Crystal; Space group; Case; Theory; Result
Ti2AlC MAX phase; -; +3% biaxial strain in the (10-10) plane; DFT-HSE06; "density of states within about 0.2 eV of the Fermi energy 0.242 states/eV per atom; elastic strain energy 26.19 meV per atom; mean biaxial stress (tension positive) 9.475 GPa"
Ag2CuIn; P3m1; at 16 GPa; DFT-r2SCAN; atomic volume 15.4 Å^3/atom